Calculated properties

With CCSD(T)//ωB97X-D3(BJ), we obtain for Ca(O2CH) → Ca + O2CH (gas phase) (remark: not checked against measurements) a bond dissociation energy at 0 K of 4.85 eV.
Calculations on the gas-phase dissociation MnI(CO)3 → MnI(CO)2 + CO with PBE0-D3(BJ)//ωB97X-D3(BJ) (remark: not checked against measurements; a ground state's spin is unsure) yield a bond dissociation energy at 0 K of 0.72 eV.